DFT results

Within optB88-vdW//rev-vdW-DF2, CH2NH* dissociation to CH2N* + H* over the Ru/Si-terminated CsCl-type RuSi(110) slab (remark: not checked against measurements) is found to have a surface reaction energy ΔE, each adsorbate in its own cell of -0.31 eV.